formula & symmetry & case & method & remark & result \\
\hline
diamond (C) & - & As$_{C}$-V$_{C}$ associate, spin magnetic moments of 1 and 0 μB in charge states 0 and -1, respectively & HSE06 & - & mass-weighted displacement ΔQ between the charge states (0/-1) 0.25 amu^½ Å; largest displacement of an atom between the charge states (0/-1) 0.04 Å \\
monoclinic ZrO$_2$ & - & Mn$_{Zr}$, spin magnetic moments of 4 and 3 μB in charge states +1 and 0, respectively & DD-r2SCAN & the spin is unsure & mass-weighted displacement ΔQ between the charge states (+1/0) 2.75 amu^½ Å; largest displacement of an atom between the charge states (+1/0) 0.19 Å \\
α-GaN & - & Ca$_{Ga}$-Mn$_{Ga}$ associate, spin magnetic moments of 4 and 5 μB in charge states -1 and -2, respectively & DD-r2SCAN & the pair isn't bound at some charges & mass-weighted displacement ΔQ between the charge states (-1/-2) 1.48 amu^½ Å; largest displacement of an atom between the charge states (-1/-2) 0.20 Å \\
4H-SiC & No. 186 & As$_{Si}$-Cl$_{C}$ associate, on the hexagonal site of Si and the quasi-cubic site of C, magnetic moment 0 μB at charge +2 and 1 μB at charge +1, metastable configuration at charge +1 & HSE06 & - & mass-weighted displacement ΔQ between the charge states (+2/+1) 1.56 amu^½ Å; largest displacement of an atom between the charge states (+2/+1) 0.27 Å \\
InGaZnO4 & P2/m & Mg on Zn's site next to Zn on Ga's site, with its cations ordered, net spin 1 μB at charge 0 and 0 μB at charge -1 & DD-r2SCAN & - & mass-weighted displacement ΔQ between the charge states (0/-1) 2.87 amu^½ Å; largest displacement of an atom between the charge states (0/-1) 0.16 Å \\
alpha-Al$_2$O$_3$ & No. 167 & Te$_{O}$, overall spin moment 1 μB when the defect charge is +5, 0 μB when it is +4, metastable arrangement when it is +4 & DD-r2SCAN & it has rearranged away from the named sites; an unsure charge correction & mass-weighted displacement ΔQ between the charge states (+5/+4) 2.40 amu^½ Å; largest displacement of an atom between the charge states (+5/+4) 0.16 Å \\
hydrogen interstitial close to the amorphous ZrO$_2$/amorphous Al$_2$O$_3$ interface & - & 0.3 Å from interface 2 in a-Al$_2$O$_3$, bonded to 1 O for q = +1 and to 2 Zr for q = -1 & HSE06 & one site in one model; this method missed its lab check; includes rebonding & mass-weighted displacement ΔQ between the charge states (+1/-1) 6.9 amu^½ Å \\
rock-salt MgO & - & V$_{Mg}$, spin magnetic moments of 1 and 0 μB in charge states -1 and -2, respectively & HSE06 & - & mass-weighted displacement ΔQ between the charge states (-1/-2) 1.47 amu^½ Å; largest displacement of an atom between the charge states (-1/-2) 0.14 Å \\
quartz-type GeO$_2$ & - & N$_{O}$, spin magnetic moments of 1 and 0 μB in charge states 0 and -1, respectively & r2SCAN & - & mass-weighted displacement ΔQ between the charge states (0/-1) 2.60 amu^½ Å; largest displacement of an atom between the charge states (0/-1) 0.16 Å \\
Si-I & - & Sb$_{Si}$-Si$_{i}$ associate, overall spin moment 0 μB when the defect charge is +1, 1 μB when it is 0, metastable arrangement when it is +1 & r2SCAN & it has rearranged away from the named sites; one charge would lose its carrier to a band & mass-weighted displacement ΔQ between the charge states (+1/0) 1.24 amu^½ Å; largest displacement of an atom between the charge states (+1/0) 0.08 Å \\
sinoite (Si$_2$N$_2$O) & - & Cu$_{Si}$, spin magnetic moments of 2 and 1 μB in charge states -1 and -2, respectively & HISS & - & mass-weighted displacement ΔQ between the charge states (-1/-2) 1.17 amu^½ Å; largest displacement of an atom between the charge states (-1/-2) 0.10 Å \\
m-HfO$_2$ & - & F$_{O}$-In$_{Hf}$ associate, on O bonded to 3 Hf at 2.08 Å on average, magnetization 1 μB per cell at charge +1 and 0 μB per cell at charge 0 & HISS & - & mass-weighted displacement ΔQ between the charge states (+1/0) 3.40 amu^½ Å; largest displacement of an atom between the charge states (+1/0) 0.17 Å \\
substitutional indium (In_Hf) near the interface in an amorphous HfO$_2$-on-InGa$_3$Zn$_2$O$_8$ stack, both layers amorphous & - & site in the amorphous HfO$_2$ film, 1.8 Å off interface 1, CN = 6 (O) & HSE06 & one site in one model; involves a charge at which the stack's own anions bond to each other; this method missed its lab check; includes rebonding & mass-weighted displacement ΔQ between the charge states (+1/-1) 17.0 amu^½ Å \\
vacant O site near the interface of SiO$_2$ on both polar faces of Al$_{0.25}$Ga$_{0.75}$N & - & a-SiO$_2$, 1.0 Å from interface 1 on metal-polar Al$_{0.25}$Ga$_{0.75}$N(0001), 1 Al + 1 Si nearest neighbours & HSE06 & one site in one model; one charge is only metastable; this method missed its lab check; includes rebonding & mass-weighted displacement ΔQ between the charge states (0/-2) 12.7 amu^½ Å \\
near-interface Si vacancy, HfO$_2$/SiO$_2$ on (110) Si & - & 4-fold Si-coordinated site in Si, 2.8 Å away from interface 1, where the upper Si(110) face meets SiO$_2$ & HSE06 & one site in one model; one charge is only metastable; includes a wider rearrangement of the stack; not converged with the cell's size; this method missed its lab check; includes rebonding & mass-weighted displacement ΔQ between the charge states (+2/0) 16.9 amu^½ Å \\
A-La$_2$O$_3$ & - & Ti$_{La}$, spin magnetic moments of 0 and 1 μB in charge states -1 and -2, respectively & DD-r2SCAN & the spin is unsure; a lower electronic state was found & mass-weighted displacement ΔQ between the charge states (-1/-2) 2.81 amu^½ Å; largest displacement of an atom between the charge states (-1/-2) 0.32 Å \\